Compound & System & Method & Remark & O 1s chemical shift in binding energy, referenced to the average of all O sites in the defect-free film [eV] \\
\hline
InGaZnO4 in the amorphous phase & O atom (neighbours Ga at 1.84 Å (which has 5 O), In at 2.09 Å (5 O), In at 2.13 Å (6 O); 2.51 Å from the defect) at interstitial H (charge -1; as H on metal; nearest metals Ga at 1.8 Å, In at 2.0 Å, Ga at 2.9 Å, In at 2.9 Å and In at 3.0 Å) & r²SCAN ΔSCF & not checked against measurements; a learned potential made the glass; usually not the lowest form at this charge; without the cell's charged background, about 0.2 eV higher per unit of positive charge & -0.54 \\